Calculated properties

r²SCAN on HSE06 geometries run on 4H-carborundum, complex formed by a substitutional boron impurity at the carbon site and a substitutional magnesium impurity at the silicon site, 4H, Q = -2, total spin S = 1/2, k-site C and k-site Si, approximate C_3v site symmetry finished: total spin population on the B atoms = 0.53 electrons, total spin population on the C atoms = 0.25 electrons, total spin population on the Mg atoms = 0.11 electrons, total spin population on the Si atoms = 0.11 electrons
transition-state theory on RPBE with r²SCAN+rVV10's prefactor run on a single Bi adatom at a close-packed step of Cu(100) (remark: the same calculation in r2SCAN+rVV10 missed its lab check on barriers) finished: step-edge diffusion hop rate per path along the lower side of the step at 25 °C = 4.4e+08 s⁻¹, step-edge diffusion hop rate per path along the lower side of the step at 100 °C = 2.2e+09 s⁻¹, step-edge diffusion hop rate per path along the lower side of the step at 250 °C = 1.4e+10 s⁻¹, step-edge diffusion hop rate per path along the lower side of the step at 400 °C = 4e+10 s⁻¹
r²SCAN+rVV10 run on (101) surface of α-cristobalite SiO₂ with 4.9 Q³ silanols per nm², reaction O-Zr(MeCp)2(OMe)* + H2O → O-Zr(MeCp)2(OH)* + MeOH (co-reactant's ligand exchange; following O-H* + Zr(MeCp)2Me(OMe) → O-Zr(MeCp)2(OMe)* + CH4; the grafted Zr is bonded to one O of the surface), 1.63 nm² surface cell (remark: this method missed its lab check on barriers; a higher saddle may lie on the way) finished: activation energy from the adsorbed state = 0.77 eV, TS energy relative to isolated reactants = 0.26 eV, reverse barrier height measured from the adsorbed product state = 0.69 eV
G0W0@ωB97X-D3(BJ)//ωB97X-D3(BJ) run on gaseous SiF3(hmds), name: (bis(trimethylsilyl)amino)trifluorosilane finished: IE of occupied level 1, numbered from the top with degenerate levels merged = 10.0 eV, IE of occupied level 2, numbered from the top with degenerate levels merged = 11.1 eV, IE of occupied level 3, numbered from the top with degenerate levels merged = 12.1 eV, IE of occupied level 4, numbered from the top with degenerate levels merged = 12.4 eV, IE of occupied level 5, numbered from the top with degenerate levels merged = 13.3 eV, IE of occupied level 6, numbered from the top with degenerate levels merged = 13.7 eV
HSE06 on r²SCAN geometries run on amorphous indium-gallium oxide (1:5 In:Ga), Ga atom (bonded to 4 O; 2.30 Å from the defect) at interstitial H (charge -1; as H on metal; nearest metals In at 1.7 Å, Ga at 2.3 Å, Ga at 2.7 Å, Ga at 2.9 Å and Ga at 3.0 Å) (remark: such values missed their lab check; a learned potential made the glass; usually not the lowest form at this charge; includes a lasting rearrangement of the glass; the sign means little, as η is near 1) finished: ⁷¹Ga C_Q = 23.4 MHz
LAK ΔSCF on r²SCAN geometries run on amorphous indium-zinc oxide (1:5 In:Zn), Zn atom (with a share of the trapped electrons; neighbours O at 1.97, 2.00 and 2.05 Å; nearest metal In at 2.55 Å; 1.98 Å from the defect) at an O vacancy with one H 4.0 Å away (charge -1; as H on metal; the missing O was bonded to 4 Zn; the metals nearest to the vacant site are In at 1.9 Å, Zn at 2.0 Å, Zn at 2.0 Å, Zn at 2.0 Å and In at 3.2 Å) (remark: not checked against measurements; a learned potential made the glass; it may ionize in a larger cell; metals trap two of the electrons, and in HSE06 such forms are almost never as stable as charge +1; without the cell's charged background, about 0.2 eV higher per unit of positive charge) finished: Zn 2p core-level binding energy shift relative to the Zn average in the defect-free film = -0.23 eV
rev-vdW-DF2 run on bare Ru(0001), band of the Ru-O stretch of O bonded to Mo and Ru (mixed with the Mo-Cl stretch of Cl bonded to Mo; the higher in wavenumber of 2 such; one mode per cell) at the reacting site before the step MoO2Cl* → MoO2* + Cl* (earlier: MoO2Cl2 dissociates at its bond to Cl), 1.0 nm² cell finished: average length of the stretching bonds = 2.074 angstrom
r²SCAN+rVV10//rev-vdW-DF2 run on reaction Mo((CH₃)₃CN)2(N(CH₃)₂)2* → Mo((CH₃)₃CN)2(CH₃NCH₂)(N(CH₃)₂)* + H* on Mo(110) precovered with 14.3 Si per nm², 1.75 nm² surface supercell (remark: the same calculation in rev-vdW-DF2 missed its lab check on clean surfaces' barriers; an adsorbed state may be short-lived) finished: barrier height from the adsorbed reactant to the transition state = 1.79 eV